BiTlSeTe (space group #187) by B3LYP -> computed Eg (direct) 1.556 eV
sodium monoxide (space group #227), -2% biaxial strain in the (111) plane by r²SCAN0 -> computed Eg (direct) 3.213 eV, E(ε) − E(0) 2.099 meV per atom, average in-plane stress (σxx + σyy)/2 (tensile > 0) -0.427 GPa